First-principles data

Task: estimate the r2SCAN+rVV10 result for a CuInP2S6-type CuSbP2Se6 monolayer (fixed-lattice uniform reversal, at the transition state) (remark: not checked against measurements).
Answer: shortest Sb-Se distance (Sb with 6 neighbors) 2.79 Å, longest Sb-Se distance (Sb with 6 neighbors) 2.98 Å, shortest Cu-Se distance (Cu with 6 neighbors) 2.42 Å and longest Cu-Se distance (Cu with 6 neighbors) 3.44 Å